Within r2SCAN+rVV10, BiMnSe2I [#12] (at 300 K) is found to have a median speed of the phonons responsible for heat conduction along the hardest heat-flow direction of 0.99 km s⁻¹ and a median lifetime of heat-carrying phonons along the direction of lowest thermal conductivity of 12 ps.